Computed values

According to r2SCAN meta-GGA, CaAg6O8 (Pm-3) has a bulk elastic modulus of 133 GPa.
According to r2SCAN meta-GGA, Ca2PaN3 (C2/m) has a bulk elastic modulus of 131 GPa.